Simulation summary

Q: What does DFT-HSE06 give for extra Zn atom at an interstitial site near the amorphous HfO<sub>2</sub>/amorphous In<sub>3</sub>GaZn<sub>2</sub>O<sub>8</sub> interface (7.0 Å into the amorphous In3GaZn2O8 from interface 2, bonded to 4 O at charge +2, Fermi level at the VBM of amorphous In3GaZn2O8, against hcp Zn) (remark: one site in one model; a hybrid's energy for a metal is a doubtful reference; not checked against measurements)?
A: The formation energy (charge +2) is -4.80 eV.